amorphous InGaZnO4 of low density (4.75 g/cm³), O atom (bonded to 1 In, 1 Ga and 1 Zn; 2.68 Å from the defect) at an O vacancy holding two H (charge 0; as two H on metals; the missing O was bonded to 2 In and 1 Zn; nearest metals In at 2.1 Å, In at 2.5 Å, Zn at 2.5 Å, Zn at 2.6 Å and Zn at 3.7 Å) by LAK on r2SCAN geometries (remark: such values missed their lab check; a learned potential made the glass) -> NQCC C_Q for ¹⁷O 4.65 MHz